MnP-type IrSi, (001) surface, film thickness 9.4 Å | DFT-PBE | density of electronic states g(E) within roughly 0.2 eV on either side of the Fermi level 0.510 states/eV per atom
orthorhombic Cu₂GeSe₃ in Imm2, no. 44, (010) surface, film thickness 11.9 Å | DFT-PBEsol (remark: doubtful) | density of electronic states g(E) within roughly 0.2 eV on either side of the Fermi level 0.155 states/eV per atom
In₂NAs in R3m, no. 160 | PW91 | density of electronic states g(E) within roughly 0.2 eV on either side of the Fermi level 0.196 states/eV per atom | Fermi-surface average of vF 3.573 10⁵ m/s
L10 IrV in P4/mmm, no. 123 | vdW-DF-cx | density of electronic states g(E) within roughly 0.2 eV on either side of the Fermi level 1.057 states/eV per atom | Fermi-surface average of vF 4.577 10⁵ m/s
intermetallic HfTi₂, thin film exposing the (100) face, approximately 7 Å thick, {111} in cubic notation, with tantalum replacing the outermost titanium | DFT (r2SCAN) | density of electronic states g(E) within roughly 0.2 eV on either side of the Fermi level 1.382 states/eV per atom
ordered Sn₀.₅Ge₀.₅ in P3̄m1, no. 164 | DFT (r2SCAN) | density of electronic states g(E) within roughly 0.2 eV on either side of the Fermi level 0.180 states/eV per atom | Fermi-surface average of vF 4.362 10⁵ m/s
TiIrO4 in Cmmm, (100) surface, 12.7 Å film | DFT (LDA) | density of electronic states g(E) within roughly 0.2 eV on either side of the Fermi level 0.456 states/eV per atom
vanadium manganese boride (VMnB₂) in Amm2, no. 38, (010) surface, film thickness 4.5 Å | DFT (LDA) (remark: doubtful) | density of electronic states g(E) within roughly 0.2 eV on either side of the Fermi level 0.828 states/eV per atom | DOS spin polarization near EF -14.13 % | largest local spin magnetic moment μ_spin 2.814 μ_B